Relaxed structures from a DFT study of interstitial H in amorphous In-Ti oxide (In:Ti = 5:1)

They can include metastable forms and reference structures, such as a clean host or a free molecule. Learned potentials proposed many of the starting structures, and made any amorphous part.

A periodic cell (HIn50O95Ti10, charge +1), relaxed in r2SCAN:
156
Lattice="12.5954 0 0 0 12.5954 0 0 0 12.5954" pbc="T T T"
O 9.919 0.154 0.181
In 4.488 11.015 0.174
In 1.281 9.386 0.254
In 10.019 10.555 0.293
In 7.728 0.141 0.4
O 5.613 0.318 0.525
O 12.461 1.094 0.486
In 1.538 2.323 0.473
O 7.768 7.37 0.514
O 2.256 11.308 0.539
O 3.574 2.204 0.632
In 4.578 7.22 0.64
O 0.757 7.38 0.594
O 7.938 10.663 0.578
O 7.922 3.175 0.899
O 10.503 5.436 0.861
In 11.124 7.457 0.885
In 7.894 5.318 1.019
In 4.973 3.546 1.334
O 5.709 5.476 1.521
O 2.872 8.513 1.655
O 9.819 8.832 1.788
In 7.607 9.012 1.79
In 11.166 0.671 2.035
In 11.597 4.243 2.198
O 4.885 10.928 2.213
O 0.681 5.642 2.287
O 5.713 8.09 2.278
O 0.588 9.646 2.342
O 0.892 3.167 2.369
O 7.817 0.547 2.532
Ti 1.392 7.476 2.494
O 10.47 11.329 2.463
In 5.272 0.398 2.631
In 1.742 11.445 2.586
O 10.395 2.495 2.706
O 3.043 6.332 2.816
In 8.071 2.671 2.887
O 5.9 2.51 2.986
O 3.468 3.516 2.969
Ti 2.147 4.757 3.031
O 7.884 5.119 3.086
O 11.947 7.511 3.122
O 3.066 0.434 3.152
In 4.174 9.3 3.229
O 0.292 0.257 3.342
In 11.216 9.501 3.366
In 6.116 6.402 3.492
O 7.647 9.92 3.683
In 8.811 11.728 3.685
In 1.672 1.874 3.817
O 11 4.714 4.159
O 2.658 10.504 4.273
O 1.787 7.861 4.364
O 5.379 0.248 4.704
In 4.808 3.151 4.709
O 7.662 7.334 4.696
O 10.55 0.507 4.816
O 1.821 4.959 4.818
O 5.056 5.259 4.827
O 8.51 3.192 4.891
In 8.827 5.414 4.884
O 4.668 8.219 4.902
O 12.41 10.648 4.905
In 10.676 2.69 4.971
In 11.973 6.433 4.994
O 9.899 9.33 5.043
In 3.391 6.493 5.155
O 0.142 2.355 5.34
Ti 8.046 8.995 5.317
Ti 1.259 9.394 5.329
In 3.39 12.403 5.31
Ti 12.333 12.444 5.285
O 3.055 2.193 5.397
O 8.377 11.653 5.64
O 1.427 0.037 5.987
O 12.433 8.275 5.99
O 10.209 6.313 6.07
In 6.433 11.965 6.263
In 1.589 3.484 6.441
O 6.626 9.802 6.505
O 5.619 2.848 6.601
H 1.031 5.93 6.724
O 0.244 5.374 6.833
O 2.202 9.687 6.767
In 7.682 2.969 6.937
O 7.75 5.166 6.874
In 4.571 9.033 6.893
O 4.464 11.517 6.901
In 9.592 0.17 6.954
O 9.877 2.389 6.97
In 10.8 9.147 7.039
O 3.367 7.232 7.061
O 11.705 12.44 7.132
O 8.688 8.346 7.187
O 7.527 0.846 7.375
O 3.046 4.672 7.416
In 9.379 6.383 7.944
O 9.607 10.752 7.951
In 0.763 0.591 8.15
O 2.071 2.228 8.095
Ti 6.547 5.999 8.132
O 5.847 7.664 8.119
In 4.284 3.07 8.195
Ti 2.715 6.286 8.501
In 7.738 9.728 8.482
O 10.922 7.631 8.605
O 1.302 7.514 8.696
In 1.635 9.605 8.796
O 12.035 9.994 8.777
O 5.559 4.738 8.905
In 12.326 6.073 8.857
O 4.011 9.613 8.915
O 2.101 11.791 8.922
In 10.201 2.719 8.998
O 6.664 11.534 8.993
In 4.325 11.722 8.979
O 7.94 2.684 9.134
O 10.533 4.874 9.075
O 5.26 1.248 9.229
O 9.849 0.47 9.274
Ti 7.08 0.772 9.281
O 12.216 2.096 9.425
O 7.838 6.346 9.355
Ti 10.764 11.404 9.437
O 1.451 5.115 9.614
O 3.712 6.702 9.899
In 1.441 3.062 10.023
O 3.586 3.303 10.192
In 5.098 8.331 10.185
O 7.273 8.793 10.322
In 11.262 8.618 10.448
O 12.2 12.145 10.447
O 9.939 10.408 10.683
In 4.696 4.986 10.898
O 1.546 9.802 10.871
O 12.089 6.503 10.99
O 4.008 12.071 11.013
O 7.476 0.973 11.083
In 1.7 11.916 11.067
O 1.99 1.359 11.185
O 10.061 2.974 11.164
Ti 7.832 7.234 11.192
In 7.803 3.096 11.325
In 10.403 5.157 11.282
O 9.696 7.422 11.337
In 11.242 1.204 11.37
In 4.36 1.595 11.373
O 5.891 6.671 11.414
O 8.287 5.16 11.552
O 5.712 3.334 11.844
In 1.358 5.819 11.794
O 0.649 3.862 11.971
O 4.637 9.064 12.098
O 11.688 9.308 12.42
O 3.327 5.642 12.47

A periodic cell (HIn50O95Ti10, charge +1), relaxed in HSE06:
156
Lattice="12.5954 0 0 0 12.5954 0 0 0 12.5954" pbc="T T T"
O 9.938 0.119 0.185
In 1.244 9.404 0.248
In 4.442 10.997 0.153
In 10.033 10.539 0.287
In 7.724 0.1 0.393
O 5.62 0.267 0.54
O 12.431 1.196 0.544
In 1.578 2.321 0.521
O 7.78 7.364 0.476
O 2.22 11.321 0.533
In 4.587 7.225 0.62
O 0.772 7.393 0.601
O 7.969 10.642 0.622
O 3.617 2.177 0.657
O 7.853 3.199 0.926
O 10.566 5.432 0.857
In 7.876 5.329 1.012
In 11.184 7.435 0.956
In 5.069 3.509 1.322
O 5.716 5.477 1.497
O 2.856 8.525 1.653
O 9.839 8.809 1.788
In 7.632 8.966 1.783
In 11.129 0.663 2.051
In 11.638 4.236 2.219
O 4.766 10.939 2.192
O 0.721 5.634 2.271
O 5.71 8.085 2.272
O 0.546 9.692 2.307
O 0.956 3.163 2.435
O 7.913 0.558 2.481
Ti 1.429 7.459 2.49
O 10.448 11.322 2.497
In 5.147 0.411 2.599
In 1.72 11.454 2.579
O 10.418 2.506 2.72
O 3.031 6.364 2.814
In 8.088 2.643 2.889
O 3.584 3.649 2.898
O 5.911 2.462 3.019
Ti 2.183 4.744 3.034
O 7.889 5.158 3.079
O 11.965 7.514 3.126
O 3.004 0.46 3.17
In 4.151 9.299 3.216
O 0.252 0.244 3.356
In 11.207 9.499 3.368
In 6.119 6.393 3.462
In 8.728 11.659 3.627
O 7.635 9.855 3.691
In 1.589 1.838 3.936
O 11.004 4.728 4.151
O 2.617 10.501 4.268
O 1.776 7.882 4.352
O 5.351 0.109 4.642
In 4.804 3.214 4.695
O 7.636 7.311 4.734
O 1.896 4.977 4.805
O 5.069 5.31 4.832
O 10.62 0.548 4.857
O 8.521 3.19 4.883
In 8.794 5.388 4.897
O 4.644 8.275 4.911
O 12.386 10.621 4.916
In 10.687 2.714 4.995
In 11.923 6.451 4.996
O 9.878 9.297 5.046
In 3.395 6.535 5.136
Ti 8.05 8.943 5.342
Ti 1.24 9.386 5.341
In 3.384 12.33 5.291
Ti 12.295 12.397 5.279
O 3.059 2.288 5.368
O 0.141 2.499 5.41
O 8.386 11.762 5.586
O 1.426 0.125 5.893
O 12.409 8.276 5.992
O 10.178 6.271 6.077
In 6.439 11.965 6.234
In 1.633 3.589 6.449
O 6.661 9.816 6.527
O 5.625 2.847 6.58
H 0.991 6.167 6.736
O 0.301 5.494 6.821
O 2.111 9.748 6.784
In 7.683 2.932 6.948
O 7.748 5.122 6.884
In 4.608 8.992 6.906
O 4.478 11.552 6.913
In 9.61 0.168 6.966
O 9.863 2.376 6.984
O 3.257 7.277 7.028
In 10.791 9.141 7.05
O 11.748 12.416 7.133
O 8.69 8.346 7.204
O 7.511 0.815 7.4
O 3.106 4.701 7.452
O 9.629 10.757 7.938
In 9.379 6.369 7.956
In 0.813 0.638 8.06
O 2.077 2.28 8.08
Ti 6.54 5.936 8.126
O 5.804 7.56 8.054
In 4.301 3.065 8.194
Ti 2.704 6.296 8.489
In 7.777 9.77 8.495
O 10.927 7.612 8.588
O 1.299 7.522 8.758
In 1.604 9.608 8.813
O 12.015 9.98 8.825
O 5.596 4.675 8.929
In 12.328 6.068 8.873
O 4.045 9.606 8.888
O 2.081 11.819 8.915
In 10.22 2.694 9.01
O 6.678 11.536 9.047
In 4.323 11.712 8.979
O 7.956 2.647 9.146
O 10.548 4.857 9.076
O 5.268 1.241 9.238
O 9.89 0.447 9.252
Ti 7.068 0.763 9.296
O 7.826 6.311 9.335
O 12.239 2.066 9.441
Ti 10.787 11.397 9.473
O 1.451 5.11 9.603
O 3.748 6.683 9.834
In 1.45 3.056 10.041
O 3.589 3.285 10.189
In 5.097 8.315 10.168
O 7.248 8.758 10.265
In 11.206 8.584 10.443
O 12.158 12.105 10.557
O 9.913 10.392 10.669
In 4.687 4.974 10.888
O 1.598 9.83 10.882
O 12.077 6.482 11
O 4.002 12.078 11.003
O 7.488 0.965 11.098
Ti 7.811 7.207 11.146
In 1.688 11.934 11.051
O 1.987 1.362 11.225
O 10.072 2.965 11.167
O 9.643 7.372 11.221
In 7.804 3.08 11.329
In 10.388 5.16 11.282
In 11.263 1.214 11.409
In 4.34 1.595 11.372
O 5.89 6.656 11.389
O 8.285 5.133 11.56
O 5.709 3.322 11.828
In 1.35 5.825 11.797
O 0.738 3.858 11.992
O 4.656 9.057 12.08
O 3.328 5.71 12.41
O 11.655 9.257 12.396

A periodic cell (HIn50O95Ti10, charge -1), relaxed in r2SCAN:
156
Lattice="12.5954 0 0 0 12.5954 0 0 0 12.5954" pbc="T T T"
O 9.952 0.108 0.186
In 1.277 9.388 0.241
In 4.463 10.978 0.172
In 10.049 10.512 0.297
In 7.751 0.095 0.441
O 12.456 1.132 0.542
O 7.759 7.411 0.453
O 2.232 11.323 0.53
O 5.641 0.242 0.55
In 1.587 2.287 0.571
In 4.607 7.228 0.594
O 0.791 7.389 0.572
O 7.974 10.621 0.593
O 3.642 2.126 0.707
O 10.479 5.44 0.886
O 7.846 3.251 0.953
In 11.231 7.407 0.993
In 7.877 5.389 1.058
In 5.044 3.567 1.329
O 5.702 5.529 1.543
O 2.869 8.486 1.641
O 9.839 8.747 1.828
In 7.636 8.987 1.82
In 11.113 0.642 2.042
O 0.72 5.524 2.068
In 11.602 4.216 2.214
O 5.725 8.132 2.224
O 4.741 10.911 2.224
O 0.501 9.684 2.262
O 7.994 0.566 2.51
O 0.905 3.063 2.497
Ti 1.449 7.391 2.49
O 10.463 11.269 2.474
In 5.085 0.411 2.592
In 1.661 11.46 2.551
O 10.396 2.494 2.708
O 2.977 6.27 2.796
In 8.072 2.656 2.906
O 3.549 3.637 2.893
O 5.901 2.455 2.989
Ti 2.087 4.657 3.017
O 7.843 5.21 3.126
O 2.986 0.42 3.214
O 12.036 7.42 3.156
In 4.13 9.238 3.254
O 0.215 0.235 3.351
In 11.225 9.424 3.388
In 6.038 6.473 3.575
O 7.641 9.917 3.713
In 8.825 11.698 3.717
In 1.61 1.769 4.049
O 11.004 4.705 4.174
O 2.523 10.417 4.165
O 1.835 7.866 4.336
O 5.324 0.169 4.63
In 4.81 3.126 4.701
O 4.732 7.923 4.747
O 10.546 0.481 4.825
O 1.587 5.077 4.751
O 7.653 7.383 4.77
O 8.523 3.199 4.891
O 5.037 5.203 4.869
In 8.877 5.453 4.863
O 12.375 10.62 4.904
In 10.665 2.695 4.997
O 9.892 9.404 5.068
In 12.144 6.275 5.177
In 3.313 6.354 5.226
Ti 1.209 9.357 5.333
In 3.422 12.029 5.341
Ti 12.28 12.406 5.272
O 2.957 2.552 5.409
Ti 8.053 9.028 5.379
O 0.069 2.331 5.472
H 4.435 10.325 5.612
O 8.325 11.781 5.65
O 1.48 0.117 5.828
O 10.219 6.398 6.047
O 12.423 8.252 5.992
In 6.38 12.086 6.289
In 1.47 3.687 6.502
O 5.65 2.812 6.589
O 6.685 9.9 6.601
O 7.792 5.135 6.848
In 4.678 8.912 6.76
O 2.018 9.93 6.761
O 0.135 5.227 6.947
In 9.606 0.176 7.003
O 9.877 2.372 6.998
In 7.703 2.957 6.966
O 3.162 7.419 6.978
In 10.81 9.134 7.051
O 4.481 12.402 7.122
O 11.764 12.431 7.128
O 8.702 8.384 7.236
O 3.115 4.8 7.34
O 7.553 0.862 7.468
In 9.379 6.388 7.935
O 9.653 10.791 7.943
In 0.882 0.652 7.975
O 5.779 7.523 7.966
O 2.075 2.337 8.082
In 4.243 3.041 8.123
Ti 6.541 5.905 8.083
Ti 2.628 6.356 8.422
In 7.801 9.836 8.528
O 10.946 7.607 8.581
In 12.326 6.011 8.815
O 1.245 7.572 8.806
In 1.628 9.641 8.787
O 4.073 9.656 8.771
O 12.023 9.995 8.82
O 5.592 4.631 8.883
O 2.071 11.842 8.938
In 10.229 2.722 9.033
In 4.355 11.745 9.024
O 10.475 4.87 9.106
O 6.686 11.576 9.121
O 7.998 2.714 9.187
O 9.903 0.466 9.308
O 7.798 6.317 9.316
Ti 7.108 0.814 9.366
O 5.353 1.352 9.393
O 12.243 2.052 9.457
Ti 10.801 11.393 9.505
O 1.481 5.121 9.629
O 3.74 6.705 9.748
In 1.439 3.058 10.063
In 5.067 8.336 10.096
O 3.574 3.295 10.159
O 7.203 8.783 10.244
In 11.261 8.555 10.432
O 12.155 12.066 10.63
O 9.896 10.358 10.667
In 4.666 4.989 10.822
O 1.614 9.823 10.868
O 12.069 6.456 10.994
O 3.999 12.075 11.031
Ti 7.793 7.228 11.135
In 1.685 11.942 11.066
O 7.564 1.004 11.17
O 2.014 1.372 11.246
O 10.085 2.991 11.219
O 9.629 7.386 11.171
In 10.355 5.188 11.285
In 11.262 1.219 11.409
In 4.353 1.618 11.381
In 7.8 3.119 11.368
O 5.858 6.671 11.353
O 8.246 5.172 11.58
O 5.689 3.365 11.847
In 1.344 5.798 11.809
O 0.722 3.82 12.023
O 4.603 9.057 12.023
O 3.342 5.686 12.389
O 11.661 9.231 12.396

A periodic cell (HIn50O95Ti10, charge -1), relaxed in HSE06:
156
Lattice="12.5954 0 0 0 12.5954 0 0 0 12.5954" pbc="T T T"
O 9.967 0.09 0.189
In 1.245 9.393 0.247
In 4.432 10.982 0.158
In 10.067 10.512 0.31
In 7.751 0.062 0.431
O 7.776 7.41 0.43
O 2.205 11.326 0.523
O 5.652 0.194 0.593
O 12.433 1.201 0.55
In 1.594 2.302 0.562
In 4.605 7.232 0.586
O 0.785 7.389 0.585
O 8.004 10.604 0.613
O 3.648 2.14 0.681
O 10.543 5.436 0.871
O 7.761 3.268 0.993
In 11.245 7.399 1.039
In 7.814 5.4 1.055
In 5.094 3.525 1.332
O 5.676 5.519 1.536
O 2.851 8.477 1.643
O 9.853 8.744 1.844
In 7.657 8.965 1.815
In 11.12 0.641 2.047
O 0.73 5.528 2.097
In 11.618 4.214 2.228
O 5.735 8.129 2.207
O 4.645 10.899 2.205
O 0.49 9.716 2.254
O 8.035 0.552 2.483
O 0.936 3.072 2.5
Ti 1.45 7.384 2.491
O 10.463 11.276 2.491
In 5.064 0.374 2.608
In 1.689 11.455 2.559
O 10.405 2.495 2.703
O 2.963 6.283 2.8
In 8.076 2.61 2.907
O 3.576 3.682 2.859
O 5.891 2.414 3.031
Ti 2.099 4.657 3.022
O 7.841 5.306 3.12
O 2.987 0.427 3.222
O 12.041 7.434 3.161
In 4.111 9.226 3.235
O 0.233 0.23 3.343
In 11.228 9.432 3.399
In 6.037 6.498 3.574
O 7.659 9.882 3.719
In 8.802 11.662 3.697
In 1.609 1.764 4.054
O 11.01 4.703 4.174
O 2.524 10.415 4.191
O 1.819 7.88 4.33
O 5.324 0.002 4.61
In 4.796 3.188 4.692
O 1.612 5.086 4.747
O 4.732 7.945 4.722
O 10.604 0.506 4.821
O 7.637 7.377 4.825
O 8.526 3.209 4.867
O 5.021 5.243 4.858
In 8.856 5.435 4.869
O 12.374 10.628 4.903
In 10.672 2.698 4.997
O 9.884 9.412 5.08
In 12.12 6.277 5.186
In 3.299 6.4 5.186
Ti 1.19 9.36 5.338
Ti 12.285 12.409 5.257
O 2.956 2.59 5.376
Ti 8.067 9 5.394
In 3.421 12.009 5.362
O 0.08 2.368 5.461
O 8.333 11.931 5.607
H 4.382 10.289 5.723
O 1.491 0.134 5.817
O 12.388 8.26 5.966
O 10.198 6.352 6.056
In 6.394 12.08 6.296
In 1.475 3.704 6.49
O 5.643 2.82 6.571
O 6.739 9.918 6.592
In 4.706 8.88 6.776
O 1.936 9.913 6.783
O 7.782 5.107 6.861
O 0.155 5.253 6.941
In 9.622 0.187 7.017
O 9.86 2.376 6.997
In 7.694 2.938 6.971
O 3.177 7.401 6.964
In 10.808 9.137 7.062
O 4.496 12.397 7.129
O 11.785 12.449 7.11
O 8.72 8.386 7.253
O 3.109 4.788 7.365
O 7.543 0.856 7.5
In 9.385 6.385 7.947
O 5.81 7.495 7.926
O 9.66 10.8 7.943
In 0.906 0.647 7.951
O 2.059 2.343 8.07
In 4.242 3.059 8.113
Ti 6.546 5.885 8.085
Ti 2.641 6.352 8.409
In 7.814 9.847 8.534
O 10.958 7.6 8.573
In 12.336 6.015 8.811
O 1.27 7.566 8.802
In 1.603 9.634 8.811
O 4.102 9.645 8.783
O 12.006 9.987 8.847
O 5.591 4.628 8.88
O 2.066 11.836 8.94
In 10.225 2.722 9.039
In 4.359 11.726 9.023
O 10.487 4.866 9.111
O 6.694 11.577 9.142
O 7.999 2.698 9.199
O 9.932 0.457 9.3
O 7.8 6.289 9.311
Ti 7.094 0.814 9.379
O 5.359 1.353 9.401
O 12.233 2.066 9.481
Ti 10.807 11.389 9.523
O 1.483 5.131 9.623
O 3.773 6.7 9.7
In 1.434 3.066 10.052
O 3.57 3.298 10.14
In 5.07 8.334 10.11
O 7.202 8.758 10.219
In 11.226 8.536 10.436
O 12.146 12.068 10.646
O 9.9 10.362 10.671
In 4.658 4.991 10.817
O 1.618 9.835 10.883
O 12.063 6.458 10.98
O 4 12.092 11.024
Ti 7.786 7.21 11.115
O 9.601 7.359 11.111
In 1.679 11.949 11.06
O 7.563 1.004 11.184
O 2.004 1.376 11.241
O 10.072 2.989 11.223
In 10.353 5.188 11.288
O 5.862 6.665 11.346
In 11.263 1.226 11.414
In 4.322 1.637 11.354
In 7.795 3.113 11.378
O 8.251 5.156 11.603
O 5.682 3.368 11.831
In 1.335 5.817 11.792
O 0.774 3.838 12.013
O 4.618 9.062 12.027
O 3.332 5.753 12.334
O 11.636 9.201 12.394

A periodic cell (HIn50O95Ti10, charge -1), relaxed in r2SCAN:
156
Lattice="12.5954 0 0 0 12.5954 0 0 0 12.5954" pbc="T T T"
O 9.987 0.119 0.14
In 1.31 9.334 0.232
In 4.525 11.008 0.216
In 10.065 10.548 0.283
In 7.745 0.126 0.466
O 3.72 2.322 0.541
O 7.78 7.388 0.488
O 2.263 11.236 0.486
O 5.638 0.281 0.637
O 12.529 0.994 0.582
In 4.617 7.224 0.616
O 0.69 7.388 0.611
In 11.071 7.425 0.631
O 7.996 10.64 0.602
In 1.683 2.151 0.679
O 7.739 3.229 0.943
O 10.461 5.402 0.9
In 7.978 5.365 1.049
In 5.214 3.544 1.27
O 5.767 5.535 1.514
O 2.868 8.464 1.605
O 9.89 8.694 1.804
In 7.658 8.98 1.798
In 11.059 0.652 2.041
O 0.798 5.527 2.076
In 11.659 4.256 2.236
O 5.722 8.126 2.267
O 0.55 9.645 2.288
O 4.733 10.971 2.292
O 10.542 11.209 2.412
O 8.268 0.587 2.47
O 2.727 0.687 2.544
O 0.941 3.113 2.524
Ti 1.371 7.386 2.505
In 1.554 11.514 2.463
In 4.863 0.477 2.658
O 10.43 2.538 2.683
In 8.116 2.651 2.901
O 3.65 3.71 2.854
O 2.979 6.321 2.872
O 5.948 2.418 2.983
Ti 2.151 4.659 3.078
O 7.894 5.136 3.109
In 4.098 9.25 3.203
O 12.158 7.395 3.329
O 0.122 0.209 3.355
In 11.265 9.358 3.356
In 6.109 6.43 3.499
O 7.674 9.91 3.666
In 8.949 11.63 3.686
In 1.579 1.704 3.981
O 2.541 10.552 4.134
O 11.031 4.692 4.203
O 1.942 8.019 4.321
In 4.856 3.224 4.637
O 7.67 7.332 4.688
H 2.811 11.274 4.725
O 4.954 0.49 4.782
O 1.629 5.132 4.817
O 10.569 0.443 4.865
O 8.559 3.201 4.892
O 5.046 5.332 4.862
In 8.929 5.434 4.851
O 4.698 8.255 4.892
In 10.682 2.659 4.98
O 9.893 9.442 5.026
O 12.394 10.611 4.966
In 12.181 6.244 5.228
In 3.352 6.536 5.167
O 2.931 2.602 5.315
Ti 8.035 8.98 5.311
Ti 12.379 12.418 5.345
O 0.077 2.281 5.429
Ti 1.2 9.34 5.375
O 8.237 11.926 5.512
O 1.618 0.071 5.597
O 10.237 6.471 6.012
O 12.492 8.23 6.08
In 6.304 12.083 6.078
O 6.699 9.863 6.432
In 3.439 0.755 6.484
O 5.7 2.937 6.508
In 1.391 3.652 6.529
O 2.22 9.759 6.735
In 9.555 0.177 6.907
In 7.718 2.962 6.949
O 7.818 5.183 6.863
In 4.576 9.1 6.869
O 4.525 11.401 6.933
O 9.873 2.364 6.998
O 0.044 5.167 7.002
In 10.793 9.094 7.005
O 3.363 7.299 7.064
O 8.703 8.334 7.175
O 11.781 12.442 7.159
O 7.446 0.828 7.413
O 3.019 4.684 7.467
In 9.432 6.332 7.913
O 9.6 10.766 7.853
O 1.776 2.244 8.097
In 4.327 3.075 8.124
Ti 6.582 6.035 8.088
O 5.908 7.729 8.068
In 7.717 9.72 8.43
In 0.56 0.614 8.493
Ti 2.672 6.306 8.457
O 10.945 7.588 8.609
O 12.005 9.998 8.726
O 5.601 4.755 8.835
O 1.272 7.535 8.75
In 1.654 9.616 8.758
In 12.354 6 8.878
O 4 9.609 8.945
O 2.114 11.817 8.9
In 10.156 2.704 9.049
In 4.429 11.698 9.02
O 10.481 4.846 9.127
O 6.726 11.475 9.135
O 9.776 0.448 9.191
O 7.972 2.697 9.158
Ti 7.18 0.703 9.338
O 7.864 6.362 9.329
O 5.402 1.22 9.383
Ti 10.711 11.404 9.371
O 12.132 2.193 9.657
O 1.482 5.14 9.761
O 3.776 6.699 9.781
In 1.478 3.079 10.129
O 3.611 3.271 10.114
In 5.116 8.331 10.164
O 7.298 8.787 10.299
O 12.21 12.204 10.323
In 11.304 8.647 10.373
O 9.935 10.43 10.634
In 4.671 5.006 10.822
O 1.482 9.779 10.833
O 4.041 12.048 11.041
O 12.048 6.414 11.082
In 1.77 11.871 11.059
O 7.577 0.969 11.162
O 2.006 1.319 11.24
Ti 7.843 7.234 11.159
In 4.4 1.607 11.319
O 10.025 2.946 11.266
In 7.8 3.104 11.332
In 10.393 5.079 11.293
O 9.719 7.489 11.348
O 5.914 6.678 11.371
In 11.341 1.243 11.474
O 8.302 5.181 11.565
O 5.746 3.394 11.731
In 1.327 5.726 11.945
O 0.756 3.729 12.131
O 4.691 9.079 12.093
O 11.699 9.334 12.337
O 3.359 5.715 12.398

A periodic cell (HIn50O95Ti10, charge -1), relaxed in HSE06:
156
Lattice="12.5954 0 0 0 12.5954 0 0 0 12.5954" pbc="T T T"
O 10.012 0.091 0.149
In 1.288 9.339 0.238
In 4.498 11.002 0.221
In 10.083 10.54 0.291
In 7.744 0.09 0.458
O 3.722 2.304 0.529
O 7.776 7.379 0.479
O 2.24 11.241 0.489
O 12.512 1.064 0.58
In 4.617 7.23 0.612
O 0.683 7.386 0.621
In 11.07 7.41 0.614
O 8.027 10.62 0.621
O 5.654 0.221 0.69
In 1.683 2.184 0.66
O 10.49 5.392 0.889
O 7.722 3.239 0.962
In 7.945 5.361 1.042
In 5.204 3.53 1.269
O 5.754 5.525 1.504
O 2.851 8.466 1.609
O 9.916 8.689 1.793
In 7.677 8.957 1.796
In 11.083 0.645 2.047
O 0.772 5.543 2.121
In 11.653 4.253 2.252
O 5.722 8.119 2.272
O 0.534 9.669 2.271
O 4.656 10.954 2.292
O 8.266 0.578 2.445
O 10.532 11.216 2.432
O 0.954 3.127 2.513
Ti 1.352 7.393 2.511
In 1.585 11.51 2.478
O 2.744 0.682 2.569
In 4.861 0.448 2.683
O 10.438 2.522 2.687
O 3.643 3.751 2.828
In 8.104 2.621 2.899
O 2.946 6.339 2.869
O 5.926 2.417 2.995
Ti 2.142 4.678 3.08
O 7.9 5.181 3.101
In 4.074 9.236 3.206
O 0.141 0.199 3.353
O 12.166 7.42 3.355
In 11.269 9.367 3.358
In 6.123 6.429 3.483
O 7.699 9.878 3.668
In 8.915 11.614 3.661
In 1.58 1.712 3.971
O 11.027 4.688 4.205
O 2.516 10.546 4.161
O 1.93 8.035 4.322
In 4.84 3.274 4.621
O 7.659 7.321 4.715
O 4.973 0.418 4.785
O 1.646 5.143 4.814
O 5.023 5.37 4.825
H 2.759 11.273 4.751
O 10.62 0.454 4.89
O 8.565 3.201 4.87
In 8.92 5.41 4.853
O 4.677 8.296 4.909
In 10.687 2.651 4.976
O 9.894 9.432 5.032
O 12.406 10.618 4.984
In 12.164 6.25 5.233
In 3.343 6.57 5.153
O 2.938 2.621 5.279
Ti 8.063 8.947 5.323
Ti 12.402 12.42 5.349
O 0.088 2.321 5.403
Ti 1.192 9.339 5.396
O 8.229 12.087 5.449
O 1.632 0.098 5.591
O 10.221 6.434 6.016
O 12.474 8.236 6.081
In 6.322 12.062 6.099
O 6.773 9.876 6.426
In 3.482 0.767 6.462
O 5.719 2.981 6.47
In 1.393 3.666 6.513
O 2.176 9.763 6.762
In 9.573 0.183 6.899
O 7.82 5.165 6.879
In 4.587 9.09 6.887
O 9.856 2.366 6.997
In 7.714 2.94 6.95
O 0.071 5.201 6.996
In 10.797 9.095 7.015
O 4.564 11.354 6.96
O 3.338 7.304 7.052
O 8.724 8.336 7.19
O 11.817 12.453 7.16
O 7.441 0.813 7.445
O 3.016 4.686 7.472
O 9.617 10.779 7.835
In 9.433 6.318 7.915
O 5.904 7.688 8.033
O 1.685 2.298 8.108
In 4.312 3.062 8.084
Ti 6.585 6.012 8.093
Ti 2.675 6.306 8.444
In 7.746 9.736 8.434
In 0.569 0.625 8.507
O 10.942 7.575 8.607
O 11.992 9.982 8.75
O 5.607 4.737 8.824
O 1.286 7.534 8.768
In 1.643 9.613 8.785
In 12.358 6.009 8.874
O 2.11 11.817 8.921
O 4.019 9.6 8.957
In 4.426 11.691 9.027
In 10.152 2.696 9.052
O 10.493 4.838 9.127
O 9.807 0.438 9.176
O 7.977 2.675 9.169
O 6.748 11.468 9.156
O 7.867 6.346 9.327
Ti 7.177 0.692 9.355
O 5.423 1.188 9.421
Ti 10.727 11.405 9.372
O 12.112 2.185 9.693
O 3.797 6.685 9.743
O 1.48 5.155 9.753
In 1.468 3.096 10.117
O 3.611 3.271 10.084
In 5.118 8.319 10.166
O 7.298 8.757 10.273
O 12.208 12.2 10.325
In 11.244 8.637 10.366
O 9.935 10.441 10.62
In 4.671 5 10.805
O 1.521 9.795 10.854
O 4.04 12.056 11.049
O 12.031 6.404 11.085
Ti 7.832 7.215 11.143
In 1.779 11.879 11.064
O 7.598 0.961 11.178
O 2 1.329 11.228
In 4.361 1.625 11.29
O 10.01 2.942 11.269
In 7.792 3.092 11.341
In 10.386 5.064 11.291
O 9.697 7.476 11.341
O 5.919 6.672 11.357
In 11.326 1.236 11.476
O 8.302 5.169 11.572
O 5.737 3.395 11.732
In 1.331 5.754 11.915
O 0.812 3.761 12.113
O 4.715 9.078 12.097
O 11.685 9.315 12.31
O 3.359 5.761 12.355
